Simulation summary

monoclinic Mo<sub>2</sub>S<sub>3</sub>Te in No. 10 by r²SCAN+D3(BJ) → lattice constant a 5.606 Å, lattice constant b 3.257 Å, lattice constant c 12.96 Å
rhombohedral V<sub>2</sub>Co<sub>3</sub>NiSi<sub>6</sub> in No. 160, neutral antisite vanadium on the silicon sublattice (site 6 of 6), simulation box of 36 atoms by HSE06 → density of states within about 0.4 eV of the Fermi level 0.336 states/eV per atom